Simulation summary

With r²SCAN+rVV10, we obtain for Ta₄CoMg₆LiO₁₈ (space group P3, No. 143) a ρ_calc of 6.52 g/cm³, an E_hull (compound itself excluded from the hull) of 45 meV/atom and a cohesive energy of 6.33 eV per atom.
Calculations on lead fluorobromide (space group Pnma, No. 62) with r2SCAN yield a ρ_calc of 7.16 g/cm³ and a cohesive energy of 3.52 eV per atom.
Calculations on NaLi₂Al₃N₁₂ (space group Pmn2₁, No. 31) with r²SCAN+rVV10 yield a ρ_calc of 2.42 g/cm³ and a cohesive energy of 4.67 eV per atom.
Calculations on LuRbF₄ (space group Pnma, No. 62) with r2SCAN yield a ρ_calc of 5.66 g/cm³, an E_hull (compound itself excluded from the hull) of 26 meV/atom and a cohesive energy of 5.36 eV per atom.
With r2SCAN, we obtain for ErHSe (space group P6̄m2, No. 187) a ρ_calc of 8.54 g/cm³ and an E_hull (compound itself excluded from the hull) of -113 meV/atom.
Calculations on tetragonal GeP (space group I4mm) with r2SCAN yield a ρ_calc of 4.81 g/cm³, an E_hull (compound itself excluded from the hull) of 102 meV/atom, a cohesive energy of 3.55 eV per atom and a density of states at the Fermi level of 0.20 per eV per atom. In the lab, it shows a density of 4.9 g/cm³ (tetragonal high-pressure phase (distorted NaCl), quenched, X-ray density).
With r²SCAN+U, we obtain for alpha-PtO2 (space group P-3m1) a ρ_calc of 10.46 g/cm³. Experimentally, it has a density of 10.2 g/cm³.
With r²SCAN+U, we obtain for Be₄CuO₅ (space group C2, No. 5) a ρ_calc of 3.90 g/cm³ and an E_hull (compound itself excluded from the hull) of 130 meV/atom.